First-principles data

Q: What does rev-vdW-DF2 give for surface decomposition of CH3CH2CH2* to CH3CHCH2* + H* on the Si termination of TaSi2(10-12) (remark: not checked against measurements)?
A: The ΔE_r (each adsorbed species calculated separately) is 0.28 eV.

Q: What does optB88-vdW//rev-vdW-DF2 give for the splitting of adsorbed SiH3F into adsorbed SiH2F and one hydrogen adatom on the silicon-terminated (10-11) plane of hexagonal MoSi2 (remark: not checked against measurements; the surface itself rearranges; a pose with a barely broken bond is lower)?
A: The ΔE_r (each adsorbed species calculated separately) is -0.75 eV.

Task: estimate the rev-vdW-DF2 result for the reaction cyclo[CH2CH2CH2CHCH2CH2CHCH]* → cod* + H* on Al-terminated θ-CuAl2(001) (cod: 1,5-cyclooctadiene) (remark: not checked against measurements).
Answer: ΔE_r (each adsorbed species calculated separately) 0.54 eV

Task: estimate the rev-vdW-DF2 result for surface decomposition of HCHO* to HCO* + H* on the Si termination of NbSi2(10-12) (remark: not checked against measurements; the surface itself rearranges).
Answer: ΔE_r (each adsorbed species calculated separately) 0.24 eV

Task: estimate the r²SCAN+rVV10//rev-vdW-DF2 result for the elementary step CH3N* → CH3* + N* on the Si-terminated (210) surface of TiSi (cell with b < c < a) (remark: not checked against measurements).
Answer: ΔE_r (each adsorbed species calculated separately) 0.12 eV

Q: What does optB88-vdW//rev-vdW-DF2 give for the reaction Al(CH3CH(CH2)CH3)2(N(CH3)2)* → Al(CH3CH(CH2)CH3)(N(CH3)2)* + CH3CH(CH2)CH3* on Al-terminated γ-TiAl(110) (remark: this method puts whole depositions too far uphill)?
A: The ΔE_r (each adsorbed species calculated separately) is -0.25 eV.

Task: estimate the optB88-vdW//rev-vdW-DF2 result for breakdown of Mo(CH2CHCH2)3(CH2CHCH) already adsorbed on molybdenum (110) into Mo(CH2CHCH2)3* and CH2CHCH* (remark: this method puts whole depositions too far uphill).
Answer: ΔE_r (each adsorbed species calculated separately) -0.35 eV

Task: estimate the RPBE//r²SCAN+rVV10 result for the etch step (*Ge)2(*GeF)GeF → the surface without it + GeF2(g) (GeF2 leaving, with its neighbour's F; once the site has reacted with 1 F2) on bare Ge(100), with buckled dimers (p(2×2)) (1.28 nm² cell) (remark: r2SCAN+rVV10 missed its lab check on desorption; for the first to leave a perfect terrace).
Answer: ΔE_rxn including desorption of the products 1.97 eV and desorption energy of the gaseous reaction product 0.44 eV

Task: estimate the r²SCAN+rVV10 result for the reaction OH* + AcOH → OAc* + H2O (AcOH = acetic acid) on O-terminated TiN(111) with 1 ML O on the sites of the next N layer and H on 1/3 of the O atoms (supercell area of 0.93 nm²) (remark: not checked against measurements).
Answer: ΔE_rxn (separated reactants → adsorbed products) -0.63 eV, reaction energy including product desorption, relative to the separated reactants 0.18 eV and reaction energy for desorption of the gaseous product 0.81 eV

Q: What does optB88-vdW//rev-vdW-DF2 give for BH2Cl(ads) → BH2(ads) + Cl(ads) on the W(110) surface (remark: not checked against measurements)?
A: The ΔE_r (each adsorbed species calculated separately) is -0.79 eV.

Q: What does optB88-vdW//rev-vdW-DF2 give for the reaction chain-C6* → 2 CCC* on Si-terminated IrSi(011) (axes b < a < c) (chain-C6: a chain of bare carbon atoms) (remark: not checked against measurements)?
A: The ΔE_r (each adsorbed species calculated separately) is 0.99 eV.

Q: What does r²SCAN+rVV10//rev-vdW-DF2 give for the reaction Mo((CH3)3CNH)(NH)* → Mo((CH3)3CN)(NH)* + H* on Mo/N-terminated β-Mo2N(001) (remark: this method puts whole depositions too far uphill; the program warned about an electronic state)?
A: The ΔE_r (each adsorbed species calculated separately) is -0.43 eV.